DFT results

Within r2SCAN+rVV10, SiTe [P-3m1, #164] is found to have a V/N of 26 Å³/atom.
Within r2SCAN, Y2InSn3 intermetallic [Cmmm, #65] is found to have a V/N of 26 Å³/atom.
Within r2SCAN, the titanium palladium carbide Ti3PdC [Imma, #74] is found to have a V/N of 14 Å³/atom.
Rb2ThF7 [C2/c] was studied in r2SCAN, where its V/N equals 17 Å³/atom.
Ag3GaAl4 [Pmn21] was studied in r2SCAN, where its V/N equals 17 Å³/atom.
Within r2SCAN+U, SrLaFeTiO6 [F-43m, #216] is found to have a V/N of 12 Å³/atom.
Within r2SCAN, the actinium zinc tin hydride AcZnSnH [P3m1, #156] is found to have a V/N of 22 Å³/atom.
the thallium mercury iodide Tl2HgI8 [C2/m, #12] was studied in r2SCAN+rVV10, where its V/N equals 42 Å³/atom.
Within r2SCAN+rVV10, ordered NbTe1.5Se0.5 [P-6m2, #187] is found to have a V/N of 26 Å³/atom.
Within r2SCAN, Sc2InAl [P4/mmm] is found to have a V/N of 21 Å³/atom.
La6CoZnIn2 intermetallic [R-3, #148] was studied in r2SCAN, where its V/N equals 29 Å³/atom.
Sr2RhIrAl4 [Amm2] was studied in r2SCAN, where its V/N equals 22 Å³/atom.